Relaxed structures from a DFT study of N on As's site at the As core of the 90° Shockley partial in GaAs (F-43m)

They can include metastable forms and reference structures, such as a clean host or a free molecule. Learned potentials proposed many of the starting structures, and made any amorphous part.

The defect in the dipole's cell (As287Ga288N, charge -2), relaxed in r2SCAN:
576
Lattice="19.6274 -19.6999 0.0151 21.968 19.6999 -0.0305 0 0 16.0337" pbc="T T T"
Ga 22.719 -15.993 0.011
As 22.624 -13.535 0.01
Ga 17.998 -12.711 0.01
Ga 24.906 -12.668 0.006
As 10.981 -10.258 0.016
As 17.974 -10.248 0.01
As 24.881 -10.227 0.007
Ga 20.296 -9.429 0.011
Ga 27.183 -9.414 -0.001
As 20.337 -6.97 0.015
As 27.211 -6.975 0.006
Ga 29.522 -6.175 0.023
Ga 8.595 -6.117 0.017
Ga 15.706 -6.136 0.008
Ga 22.659 -6.143 0.015
As 8.502 -3.658 0.019
As 15.838 -3.679 0.007
As 22.833 -3.688 -0.001
Ga 3.805 -2.866 0.011
Ga 18.204 -2.867 0.019
As 18.539 -0.422 0.021
Ga 1.107 0.415 0.018
Ga 20.87 0.416 0.021
As 21.146 2.867 0.015
As 14.353 3.012 -0.001
Ga 30.596 3.595 0.038
Ga 23.484 3.693 0.019
Ga 16.639 3.755 0.011
As 30.604 6.089 0.005
As 16.707 6.189 0.01
As 23.587 6.152 0.01
Ga 32.938 6.947 -0.012
Ga 19.003 6.992 0.006
Ga 25.922 6.957 0.014
As 19.021 9.438 0.001
As 25.95 9.424 0.002
Ga 14.429 10.193 0.003
Ga 21.32 10.263 -0.004
Ga 28.275 10.252 0.006
As 14.411 12.617 0.024
As 21.278 12.718 -0.016
As 28.247 12.72 -0.009
Ga 23.581 13.54 -0.015
Ga 31.863 -3.054 0.135
As 3.45 -0.414 0.076
Ga 7.908 0.405 0.061
Ga 13.878 0.63 0.282
As 32.436 -0.662 0.542
Ga 11.636 0.621 1.312
As 34.696 -0.628 1.732
Ga 12.179 -6.049 1.946
As 12.244 -3.564 1.857
As 10.964 2.944 1.9
As 16.974 -16.823 2.003
Ga 19.276 -15.988 2.012
As 19.169 -13.533 2.012
As 26.044 -13.498 1.994
Ga 14.471 -12.744 2.012
Ga 21.474 -12.711 2.013
As 14.471 -10.259 2.008
As 21.444 -10.255 2.013
As 28.302 -10.245 1.998
Ga 30.605 -9.475 2.008
Ga 9.818 -9.396 2.026
Ga 16.805 -9.429 2.017
Ga 23.747 -9.42 2.016
As 30.594 -7.054 2.026
As 16.85 -6.959 2.024
As 23.786 -6.97 2.018
As 9.829 -6.9 2.015
Ga 26.095 -6.153 2.014
Ga 19.192 -6.147 2.021
As 5.019 -3.672 2.025
As 19.344 -3.689 2.024
As 26.217 -3.702 2.023
Ga 35.108 -3.037 1.966
Ga 21.699 -2.859 2.011
Ga 28.532 -2.9 2.01
Ga 14.691 -2.802 1.991
As 28.864 -0.454 2.027
As 22.007 -0.412 2.016
Ga 17.497 0.411 2.045
Ga 24.386 0.402 2.001
Ga 39.268 0.421 1.962
As 4.236 2.874 2
As 17.715 2.87 2.015
As 24.656 2.856 2.008
Ga 27.043 3.622 2.025
Ga 34.151 3.57 1.986
Ga 20.023 3.695 2.021
Ga 6.489 3.761 1.964
Ga 13.203 3.843 1.97
As 27.1 6.106 2.006
As 34.107 6.075 1.985
As 20.128 6.152 2.011
As 13.258 6.266 1.996
Ga 29.445 6.921 2.03
Ga 8.7 7.027 1.952
Ga 15.57 6.991 2.012
Ga 22.441 6.978 2.013
As 15.574 9.423 2.017
As 22.472 9.439 2.003
As 29.466 9.417 2.006
Ga 17.863 10.246 2.001
Ga 24.79 10.26 2.005
As 17.823 12.692 1.989
As 24.759 12.725 1.994
Ga 20.107 13.525 1.986
Ga 27.077 13.565 1.998
As 19.981 15.976 1.958
Ga 22.264 16.813 1.967
As 21.958 19.272 1.978
Ga 32.902 -6.342 2.065
As 32.889 -3.942 2.125
Ga 7.34 -2.79 2.065
As 15.204 -0.389 2.07
Ga 4.647 0.425 2.066
As 31.725 2.79 2.08
As 7.031 -0.334 2.205
Ga 31.194 0.388 2.311
As 11.75 -0.354 3.639
Ga 11.191 -2.746 3.916
As 38.09 -0.433 3.912
Ga 35.697 0.39 3.851
Ga 9.853 3.814 3.93
As 9.843 6.245 3.948
As 20.436 -16.824 4.015
Ga 22.727 -15.991 4.022
As 15.673 -13.549 4.011
As 22.619 -13.539 4.018
Ga 17.994 -12.72 4.015
Ga 24.91 -12.708 4.013
As 10.984 -10.267 4.023
As 17.974 -10.258 4.016
As 24.873 -10.261 4.017
Ga 13.305 -9.389 4.004
Ga 20.294 -9.436 4.018
Ga 27.167 -9.446 4.008
As 20.341 -6.979 4.02
As 27.174 -7.014 4.023
As 13.327 -6.897 3.985
Ga 29.469 -6.233 4.027
Ga 15.686 -6.106 4.026
Ga 22.659 -6.145 4.022
Ga 8.672 -6.005 4.025
As 36.223 -3.768 4.009
As 22.8 -3.694 4.024
As 15.796 -3.639 4.037
As 8.697 -3.495 4.031
Ga 3.771 -2.88 4.015
Ga 18.191 -2.851 4.029
Ga 25.123 -2.86 4.038
As 3.441 -0.422 4.017
As 25.447 -0.422 4.034
Ga 1.121 0.418 3.993
Ga 20.873 0.409 4.038
As 35.404 2.841 3.979
As 14.274 2.891 3.964
As 21.162 2.863 4.016
As 7.571 3.004 3.993
Ga 16.576 3.687 4.01
Ga 23.504 3.682 4.018
Ga 37.736 3.686 3.971
As 16.676 6.141 4.015
As 23.602 6.149 4.009
Ga 32.939 6.934 4
Ga 12.132 7.037 4.008
Ga 18.977 6.963 4.011
Ga 25.941 6.956 4.012
As 19.003 9.417 4.004
As 25.974 9.436 4.002
As 12.122 9.46 4.013
Ga 14.436 10.201 4.034
Ga 21.304 10.248 4.004
Ga 28.304 10.286 4.005
As 21.264 12.705 3.993
As 28.306 12.776 3.995
Ga 16.679 13.487 4.003
Ga 23.566 13.529 3.992
As 23.439 15.984 3.98
Ga 18.837 16.814 3.967
As 29.51 -3.823 4.055
Ga 31.79 -3.024 4.1
As 18.521 -0.406 4.086
Ga 27.823 0.319 4.134
Ga 14.046 0.412 4.054
As 28.174 2.792 4.057
Ga 30.578 3.577 4.107
As 30.604 6.077 4.057
As 14.417 12.622 4.06
Ga 8.07 0.615 4.293
As 31.466 -0.682 4.408
Ga 10.307 0.61 5.334
As 34.849 -0.476 5.933
Ga 39.249 0.411 5.93
As 10.937 2.936 5.912
As 16.953 -16.829 6.011
Ga 19.263 -15.999 6.018
As 19.16 -13.541 6.022
As 26.043 -13.495 6.03
Ga 14.498 -12.713 6.015
Ga 21.468 -12.718 6.024
As 21.437 -10.261 6.025
As 14.483 -10.241 6.005
As 28.308 -10.244 6.01
Ga 30.606 -9.451 6.034
Ga 9.816 -9.402 6.026
Ga 16.815 -9.425 6.018
Ga 23.739 -9.426 6.019
As 16.858 -6.964 6.015
As 23.774 -6.978 6.03
As 30.599 -7.028 6.037
As 9.827 -6.906 6.027
Ga 19.195 -6.152 6.023
Ga 26.082 -6.161 6.033
Ga 12.174 -6.053 6.008
As 4.995 -3.702 6.009
As 19.343 -3.699 6.027
As 26.194 -3.721 6.05
As 12.231 -3.563 6.007
Ga 21.693 -2.87 6.039
Ga 35.072 -2.935 6.006
Ga 7.302 -2.811 6.012
As 21.981 -0.422 6.032
Ga 24.307 0.409 6.023
As 4.233 2.88 6.014
As 17.693 2.864 6.018
As 24.633 2.859 6.031
Ga 27.009 3.648 6.049
Ga 13.224 3.738 5.982
Ga 20.016 3.68 6.013
Ga 34.206 3.659 6.022
Ga 6.495 3.764 6.022
As 20.123 6.142 6.012
As 27.085 6.125 6.028
As 34.148 6.132 6.003
As 13.245 6.191 6.007
Ga 29.426 6.946 6.039
Ga 8.706 7.02 5.969
Ga 15.551 6.964 6.022
Ga 22.439 6.965 6.01
As 15.568 9.403 6.037
As 22.469 9.427 6.004
As 29.458 9.433 6.016
Ga 17.862 10.227 6.011
Ga 24.786 10.246 6.002
As 17.829 12.673 6.002
As 24.75 12.709 5.993
Ga 20.108 13.529 5.996
Ga 27.065 13.541 5.992
As 19.985 15.986 5.987
Ga 22.271 16.822 5.988
As 21.979 19.284 5.969
Ga 32.897 -6.27 6.073
As 32.859 -3.85 6.115
Ga 14.645 -2.776 6.06
Ga 28.471 -2.833 6.076
As 29.02 -0.482 6.097
As 6.75 -0.399 6.096
Ga 4.47 0.415 6.053
Ga 17.32 0.418 6.081
As 31.891 2.772 6.113
As 14.923 -0.324 6.203
Ga 32.554 0.367 6.261
As 10.198 -0.382 7.641
Ga 10.815 -2.772 7.914
Ga 27.687 0.273 7.948
Ga 35.945 0.382 7.899
Ga 9.871 3.788 7.932
As 20.431 -16.825 8.024
Ga 22.72 -15.992 8.027
As 15.677 -13.534 8.024
As 22.624 -13.535 8.027
Ga 17.998 -12.711 8.029
Ga 24.905 -12.668 8.021
As 10.975 -10.268 8.033
As 17.97 -10.25 8.029
As 24.88 -10.228 8.024
Ga 13.307 -9.424 8.013
Ga 20.292 -9.433 8.03
Ga 27.18 -9.413 8.011
As 20.327 -6.976 8.035
As 27.207 -6.976 8.035
As 13.352 -6.947 7.991
Ga 22.645 -6.15 8.034
Ga 29.516 -6.176 8.042
Ga 8.595 -6.118 8.031
Ga 15.701 -6.14 8.021
As 36.186 -3.788 8.017
As 8.502 -3.659 8.032
As 15.832 -3.682 8.018
Ga 3.807 -2.866 8.027
Ga 18.196 -2.871 8.026
As 18.525 -0.427 8.027
As 38.239 -0.44 7.977
Ga 1.114 0.416 8.036
Ga 20.847 0.416 8.017
As 35.441 2.818 8.008
As 7.629 2.889 8.003
As 21.141 2.865 8.025
As 14.355 3.01 8.014
Ga 23.479 3.69 8.026
Ga 37.745 3.705 7.998
Ga 16.642 3.75 8.024
As 30.591 6.056 8.032
As 9.838 6.224 7.97
As 16.71 6.185 8.025
As 23.585 6.15 8.021
Ga 32.922 6.933 8.005
Ga 12.126 7.03 8.011
Ga 19.006 6.988 8.018
Ga 25.919 6.961 8.024
As 19.024 9.434 8.015
As 25.948 9.427 8.014
As 12.11 9.47 8.036
Ga 14.423 10.216 8.04
Ga 21.322 10.26 8.008
Ga 28.275 10.251 8.02
As 21.279 12.715 7.999
As 28.247 12.719 8.005
Ga 16.678 13.476 8.002
Ga 23.582 13.538 7.999
As 23.47 15.995 7.988
Ga 18.818 16.794 8.001
As 22.802 -3.701 8.061
As 29.53 -3.746 8.144
Ga 25.14 -2.868 8.067
As 3.454 -0.414 8.096
As 25.328 -0.427 8.065
Ga 7.908 0.405 8.077
As 28.142 2.756 8.053
Ga 30.543 3.544 8.075
As 14.399 12.648 8.066
Ga 31.835 -3.027 8.169
Ga 13.883 0.627 8.293
As 32.347 -0.631 8.592
Ga 11.64 0.618 9.326
As 34.651 -0.598 9.727
As 12.241 -3.567 9.872
As 10.967 2.941 9.917
As 16.984 -16.818 10.02
Ga 19.285 -15.984 10.03
As 19.172 -13.531 10.03
As 26.049 -13.489 10.011
Ga 14.46 -12.754 10.028
Ga 21.477 -12.71 10.031
As 14.461 -10.268 10.025
As 21.445 -10.256 10.032
As 28.307 -10.23 10.013
Ga 9.814 -9.398 10.041
Ga 16.796 -9.436 10.034
Ga 23.748 -9.424 10.034
As 16.836 -6.967 10.041
As 23.772 -6.978 10.036
As 9.827 -6.902 10.031
Ga 19.174 -6.155 10.038
Ga 26.074 -6.164 10.042
Ga 12.177 -6.051 9.961
As 5.025 -3.67 10.039
As 19.301 -3.697 10.048
Ga 35.029 -3.003 10.033
Ga 21.639 -2.864 10.039
Ga 14.686 -2.807 10.003
As 28.726 -0.579 10.021
Ga 24.218 0.426 10.042
Ga 39.295 0.428 9.986
As 4.24 2.879 10.016
As 17.715 2.864 10.029
As 24.617 2.866 10.038
Ga 34.136 3.552 10.006
Ga 20.021 3.692 10.034
Ga 27.002 3.659 10.031
Ga 6.492 3.767 9.981
Ga 13.208 3.834 9.992
As 20.129 6.148 10.025
As 27.081 6.132 10.032
As 34.091 6.06 10.002
As 13.265 6.255 10.023
Ga 29.434 6.921 10.04
Ga 8.705 7.036 9.971
Ga 15.575 6.987 10.029
Ga 22.44 6.979 10.025
As 15.581 9.42 10.034
As 22.474 9.439 10.016
As 29.462 9.417 10.023
Ga 17.871 10.239 10.02
Ga 24.79 10.264 10.017
As 17.831 12.684 10.01
As 24.762 12.727 10.008
Ga 20.115 13.52 10.006
Ga 27.08 13.566 10.013
As 20.002 15.972 9.99
Ga 22.281 16.814 9.991
As 21.977 19.273 10.002
Ga 30.59 -9.416 10.063
As 30.564 -6.968 10.091
Ga 32.878 -6.286 10.1
As 26.255 -3.727 10.092
Ga 7.345 -2.789 10.08
As 15.203 -0.395 10.085
As 21.89 -0.413 10.059
Ga 4.652 0.429 10.084
Ga 17.496 0.407 10.061
As 31.691 2.729 10.121
As 32.76 -3.869 10.233
As 7.035 -0.334 10.223
Ga 28.635 -3.085 10.356
Ga 30.967 0.345 10.359
As 11.752 -0.356 11.656
Ga 35.702 0.402 11.832
Ga 11.192 -2.747 11.934
As 38.092 -0.429 11.916
Ga 9.856 3.815 11.946
As 20.447 -16.816 12.032
Ga 22.739 -15.979 12.039
As 15.673 -13.547 12.027
As 22.635 -13.523 12.034
Ga 17.995 -12.72 12.031
Ga 24.928 -12.681 12.029
As 10.978 -10.271 12.039
As 17.97 -10.26 12.033
As 24.906 -10.225 12.032
Ga 13.3 -9.393 12.022
Ga 20.29 -9.44 12.034
Ga 27.212 -9.394 12.023
As 20.326 -6.984 12.037
As 13.321 -6.902 12.003
As 27.235 -6.938 12.034
Ga 22.641 -6.153 12.036
Ga 15.678 -6.11 12.045
Ga 8.673 -6.003 12.042
Ga 29.47 -5.898 12.038
As 36.219 -3.769 12.012
As 22.759 -3.701 12.039
As 8.699 -3.493 12.048
Ga 3.784 -2.878 12.032
Ga 25.075 -2.888 12.033
As 3.45 -0.42 12.036
As 25.329 -0.432 12.03
Ga 1.135 0.426 12.013
Ga 27.646 0.371 11.952
As 35.415 2.846 11.988
As 14.28 2.879 11.981
As 21.145 2.869 12.043
As 7.573 3.007 12.01
Ga 16.581 3.679 12.027
Ga 23.48 3.703 12.037
Ga 37.747 3.692 11.984
As 16.683 6.133 12.028
As 9.845 6.247 11.964
As 23.593 6.165 12.032
Ga 32.932 6.929 12.016
Ga 12.132 7.041 12.024
Ga 18.984 6.957 12.028
Ga 25.927 6.982 12.03
As 19.013 9.409 12.02
As 12.125 9.47 12.029
As 25.969 9.454 12.022
Ga 14.441 10.206 12.043
Ga 21.311 10.244 12.021
Ga 28.302 10.293 12.019
As 21.274 12.7 12.01
As 28.307 12.781 12.011
Ga 16.679 13.482 12.015
Ga 23.574 13.528 12.009
As 23.456 15.983 11.998
Ga 18.837 16.819 11.978
N 29.486 -3.874 12.054
As 15.776 -3.643 12.058
Ga 18.162 -2.853 12.054
As 18.487 -0.408 12.123
Ga 14.049 0.403 12.074
Ga 20.824 0.42 12.089
As 28.139 2.805 12.054
Ga 30.562 3.579 12.116
As 30.591 6.076 12.072
As 14.414 12.628 12.066
Ga 31.356 -3.182 12.181
Ga 8.071 0.617 12.31
As 31.11 -0.719 12.668
Ga 10.308 0.608 13.35
Ga 28.578 -3.155 13.715
As 28.871 -0.699 13.767
As 34.802 -0.477 13.882
Ga 39.247 0.415 13.938
As 10.938 2.934 13.928
As 16.958 -16.827 14.023
Ga 19.269 -15.997 14.033
As 19.162 -13.54 14.037
As 26.047 -13.487 14.047
Ga 14.498 -12.715 14.031
Ga 21.47 -12.718 14.039
As 21.437 -10.263 14.039
As 14.481 -10.242 14.022
As 28.31 -10.233 14.026
Ga 9.816 -9.399 14.042
Ga 16.813 -9.426 14.036
Ga 23.74 -9.435 14.032
Ga 30.589 -9.398 14.013
As 16.855 -6.964 14.034
As 23.76 -6.99 14.039
As 9.827 -6.904 14.044
As 30.57 -6.948 14.001
Ga 19.191 -6.152 14.042
Ga 26.064 -6.198 14.03
Ga 12.173 -6.053 14.027
As 26.223 -3.768 13.987
As 4.999 -3.701 14.029
As 19.327 -3.697 14.044
As 12.227 -3.564 14.028
Ga 35.006 -2.941 13.957
Ga 7.305 -2.81 14.031
As 4.236 2.884 14.032
As 17.691 2.864 14.043
As 24.62 2.875 14.045
Ga 13.227 3.73 13.994
Ga 20.011 3.685 14.042
Ga 26.985 3.674 14.036
Ga 34.217 3.655 14.029
Ga 6.498 3.77 14.038
As 20.122 6.145 14.037
As 27.079 6.143 14.037
As 34.147 6.13 14.017
As 13.251 6.181 14.013
Ga 8.71 7.026 13.983
Ga 15.557 6.956 14.031
Ga 22.436 6.972 14.035
As 15.578 9.392 14.038
As 22.47 9.431 14.027
As 29.456 9.442 14.031
Ga 17.869 10.221 14.022
Ga 24.786 10.251 14.026
As 17.837 12.667 14.008
As 24.752 12.712 14.015
Ga 20.114 13.527 14.007
Ga 27.067 13.543 14.01
As 19.999 15.984 13.986
Ga 22.281 16.825 13.997
As 21.978 19.287 13.979
Ga 32.894 -6.287 14.086
As 32.777 -3.868 14.067
Ga 21.669 -2.865 14.051
Ga 14.64 -2.778 14.086
As 6.752 -0.398 14.114
As 21.981 -0.417 14.062
Ga 4.474 0.419 14.073
Ga 17.308 0.42 14.118
Ga 24.307 0.427 14.051
As 31.896 2.766 14.109
Ga 29.423 6.96 14.05
As 14.916 -0.325 14.231
Ga 32.535 0.353 14.335
As 10.199 -0.381 15.659
Ga 10.814 -2.771 15.935
Ga 35.904 0.362 15.893
Ga 9.87 3.787 15.946
As 20.429 -16.825 16.041
As 15.678 -13.537 16.039
Ga 13.313 -9.418 16.031
As 13.356 -6.942 16.01
As 36.186 -3.791 15.955
As 29.546 -3.735 15.958
Ga 25.185 -2.87 16.022
As 25.519 -0.426 15.988
As 38.216 -0.439 15.97
Ga 27.923 0.35 15.984
As 28.198 2.811 16.001
As 35.438 2.81 16.015
As 7.628 2.888 16.019
Ga 37.744 3.699 16.01
As 9.837 6.223 15.983
Ga 12.125 7.028 16.002
As 12.109 9.467 16
Ga 16.68 13.471 16
As 23.468 15.997 16.005
Ga 18.815 16.796 15.978
